First-principles data

According to r²SCAN, In₂Ge₂ScGaTe₆ (C2) has a calculated energy band gap of 0.00 eV.
According to SevenNet-0 (machine-learned potential), Al₃Ga₄PAs₆ (R3m) (+3% uniaxial strain along [0001]) has an average volume per atom of 23.5 A^3/atom.